Formula  System  Functional  Remark  Zero-point energy correction to the adsorption energy before reaction [eV]
bare β-Si3N4(0001)  reaction SiH2(NEt2)2 → SiH2(NEt2)* + NEt2* (dissociative adsorption), cell area 1.50 nm²  r²SCAN+rVV10  that state lies past the path's highest saddle  0.06